Task: estimate the r2SCAN with HSE06 band edges result for interstitial H in orthorhombic Ca2Si (Pnma).
Answer: (+1/−1) transition level above the valence band 0.29 eV and (+1/−1) transition level below the conduction band 0.42 eV

Task: estimate the HSE06 result for Cr on Cd's site in CsRb2CdH5 (I4/mcm) (remark: further charges may be stable).
Answer: (+1/0) donor level above the valence band 0.36 eV, (+1/0) donor level below the conduction band 3.42 eV, (0/−1) acceptor level above the valence band 2.59 eV and (0/−1) acceptor level below the conduction band 1.19 eV

Q: What does DD-RSH-CAM give for substitutional scandium on the magnesium site (Sc$_\text{Mg}$) in AlMg$_2$AgSe$_4$ (#121) (remark: further charges may be stable)?
A: The (+1/0) donor level above the valence band is 3.01 eV and the (+1/0) donor level below the conduction band is 0.69 eV.

Q: What does HSE06 give for Gd on Cd's site in CdZnTe2 (P3m1) (remark: 4f levels left out)?
A: The (+1/0) donor level above the valence band is 1.67 eV and the (+1/0) donor level below the conduction band is 0.02 eV.